First-principles data

Formula & Space group & Case & Method & Remark & Result \\
\hline
YVS4 & P-1 & - & r²SCAN+D3(BJ) & - & E$_{form}$ -1.53 eV per atom \\
L12 TiPt3 & Pm-3m & at 12 GPa & HSE06 & without LO-TO splitting & highest Γ-point phonon frequency 194 1/cm \\
NaTlSe$_{2}$ (sodium thallium selenide) & No. 187 & - & WC & - & B$_{0}$ 30 GPa \\
SnGeSi$_{4}$ & No. 119 & - & GGA-PBEsol & - & G$_{VRH}$ 50.27 GPa; aggregate Young's modulus Y (VRH) 124.0 GPa; elastic stiffness constant C$_{11}$ 152.5 GPa; elastic stiffness constant C$_{12}$ 27.52 GPa; elastic stiffness constant C$_{13}$ 52.20 GPa \\
Mg$_{3}$HgS$_{2}$Se$_{2}$ & No. 160 & on the lattice of Cd3HgS2Se2 & r²SCAN & - & computed E$_{gap}$ 1.38 eV \\
Hf$_{2}$SnS$_{2}$Se$_{4}$ & No. 156 & - & MS1 & - & harmonic mean of the directional hole effective masses 0.286 m_0 \\
Li2BaS2 & I4/mmm & - & SCAN+rVV10 & - & volume 20.0 Å3/atom \\
CoAu$_{3}$ intermetallic & No. 123 & - & GGA-PBEsol & not the ground state & elastic stiffness constant C$_{12}$ 140.2 GPa; elastic stiffness constant C$_{13}$ 162.4 GPa; elastic stiffness constant C$_{33}$ 191.9 GPa; elastic stiffness constant C$_{44}$ 46.09 GPa; maximum site-projected spin moment 1.815 Bohr magnetons; Poisson's ratio (Voigt–Reuss–Hill average) 0.403 \\
HfTi$_{3}$C$_{2}$N$_{2}$ & No. 47 & - & PET-MAD-S 1.6 (machine-learned potential) & - & lowest Γ-point phonon frequency excluding acoustic modes (imaginary reported as negative) 154.5 1/cm \\
In$_{8}$P$_{3}$As$_{4}$Sb & No. 6 & - & GGA-PBEsol & - & B$_{0}$ 57 GPa \\
K$_{2}$Na$_{2}$MgZn$_{3}$P$_{4}$ & No. 42 & - & r²SCAN & - & volume 21.6 Å3/atom \\
BaLa2Hg3 & P4/mmm & on the lattice of CaLa2Hg3 & HSE06 & without LO-TO splitting & highest Γ-point phonon frequency 104 1/cm \\